First-principles data

formula  space group  functional  result
InKS₂  R3̄m  r2SCAN meta-GGA  first-neighbor distance r(In–S) 2.67 Å; first-neighbor distance r(K–S) 3.16 Å
Pt₃IrLa₂Si₄  P4̄m2  r2SCAN meta-GGA  first-neighbor distance r(Pt–Si) 2.45 Å; first-neighbor distance r(Ir–Si) 2.49 Å; first-neighbor distance r(La–Pt) 3.23 Å